DFT results

* CuPt-ordered In2PAs (R3m), +3% biaxial strain in the (0001) plane: DFT (PBE) lowest optical phonon at the zone centre (negative if imaginary) 48.25 cm⁻¹